Computed values

AlB$_{5}$N$_{6}$ (Cm), under 4 GPa pressure / DFT (LDA) / unit-cell parameter a: 13.76 Å / unit-cell parameter b: 2.605 Å / c: 4.285 Å / theoretical density: 3.570 g/cm^3 / average distance from each atom to its closest neighbor: 1.562 Å / shortest N nearest-neighbour distance: 1.484 Å
PbSnO2 (P4mm), +1.5% uniaxial strain along [110] / rev-vdW-DF2 / unit-cell parameter a: 3.950 Å / c: 4.894 Å / theoretical density: 7.783 g/cm^3 / average distance from each atom to its closest neighbor: 2.266 Å / shortest Sn nearest-neighbour distance: 2.233 Å / longest Sn–X distance (X = first-shell neighbor): 2.233 Å